{"formula": "ordered Mg0.5Zn0.5Se", "sg": "P3m1, trigonal", "xc": "LDA", "formation energy [eV/atom]": -0.92}
{"formula": "Zn2Hg4SSe5", "sg": "P3m1, trigonal", "xc": "PET-MAD-S 1.6+D3(BJ) (machine-learned potential)", "formation energy [eV/atom]": -0.43}
{"formula": "KSrP", "sg": "P4/nmm, tetragonal", "xc": "PBEsol", "formation energy [eV/atom]": -0.70}
{"formula": "CdZrN2", "sg": "I4_1/amd, tetragonal", "xc": "PET-OMat-S (machine-learned potential)", "formation energy [eV/atom]": -0.71}
{"formula": "VMo2C2", "sg": "R-3m, rhombohedral", "xc": "PBEsol", "formation energy [eV/atom]": -0.30}
{"formula": "Ca2GeSe4", "sg": "P2_1/m, monoclinic", "xc": "HSE06", "formation energy [eV/atom]": -1.32}
{"formula": "NaPbTiBiO6", "sg": "F-43m, cubic", "xc": "r²SCAN", "formation energy [eV/atom]": -1.85}
{"formula": "Rh5Pt", "sg": "P-62m, hexagonal", "xc": "r²SCAN", "formation energy [eV/atom]": 0.05}